Calculated properties

compound & functional & result \\
\hline
Pt/Pd/Pt(111) at +1.2% strain & VASP (RPBE) & d-band centroid -1.82 eV; lowest exchange energy E$_{ex}$ with the second layer -0.01 eV; η(ORR) 0.649 V \\
(111)-oriented platinum surface & VASP (RPBE) & d-band centroid -1.98 eV; lowest exchange energy E$_{ex}$ with the second layer 0.00 eV; η(ORR) 0.635 V \\
Ir(111) at −2% strain, 300 °C & our DFT code (PBE) & d-band centroid -2.46 eV; lowest exchange energy E$_{ex}$ with the second layer 0.00 eV; C-O stretch freq. (CO, top site) 2053 cm^-1; CO surface coverage 0.27 ML \\
Ru/Re(0001) at −2% strain, 180 °C & VASP (RPBE) & d-band centroid -1.39 eV; lowest exchange energy E$_{ex}$ with the second layer 0.36 eV; E$_{ads}$(CO) -1.50 eV; CO surface coverage 0.29 ML \\
Cu/Ir(111) (ε = +2%, T = 0 °C) & VASP (RPBE) & d-band centroid -2.06 eV; lowest exchange energy E$_{ex}$ with the second layer 0.77 eV; frequency of the M–CO stretching mode for atop-bound CO 401 cm^-1; CO surface coverage 0.25 ML \\
Pt supported on Rh-covered Pd(111) under an external strain of +1.5% & RPBE & d-band centroid -2.27 eV; lowest exchange energy E$_{ex}$ with the second layer 0.20 eV; signed deviation of OH from the scaling relation 0.19 eV \\
Rh3Ag/Rh(111), 0 °C & our DFT code (PBE) & d-band centroid -1.82 eV; lowest exchange energy E$_{ex}$ with the second layer 0.82 eV; E$_{ads}$(CO) -2.00 eV; C-O stretch freq. (CO, top site) 2016 cm^-1 \\